Computed values

Crystal & System & Method & Remark & Shift in adsorption energy vs. the clean surface (positive if weaker) [eV] \\
\hline
H adatom on Ir(211) precovered with 2.2 hexafluoroacetylacetonate per nm² & 1.82 nm² cell, hfac: hexafluoroacetylacetonate & rev-vdW-DF2 & this method missed its lab check on clean surfaces; the clean surface's cell may differ in width & 0.19 \\
SiH3CH3 adsorbed on Si-terminated MnP-type RhSi(011) (axes b < a < c) precovered with 12.6 Si per nm² & 1.58 nm² cell & r²SCAN+rVV10//rev-vdW-DF2 & the same calculation in rev-vdW-DF2 missed its lab check on clean surfaces; the search may have missed a lower arrangement of the layer; it binds differently on the clean surface & 0.24 \\
adsorbed Ru(CO)₅ on Ru(0001) with preadsorbed CO at 7.5 per nm² & lateral cell area: 1.59 nm² & RPBE//rev-vdW-DF2 & the same calculation in rev-vdW-DF2 missed its lab check on clean surfaces; a ligand is bound by another atom than usual; an adsorbed state may be short-lived; it may split as it lands & 2.17 \\
Si3H8 adsorbed on Si-terminated CoSi2(111) precovered with 2.7 Me-amd per nm² & 1.49 nm² cell, Me-amd: N,N'-dimethylacetamidinate & r²SCAN+rVV10//rev-vdW-DF2 & the same calculation in rev-vdW-DF2 missed its lab check on clean surfaces; the layer has a lower arrangement that the search missed; the clean surface's cell may differ in width & -0.02 \\